formula & symmetry & method & imaginary part of the interband dielectric function at 3 eV & imaginary part of the interband dielectric function at 5 eV \\
\hline
Sn$_{3}$PtPd$_{12}$ & P4/mmm, tetragonal & r²SCAN & 12 & 6.0 \\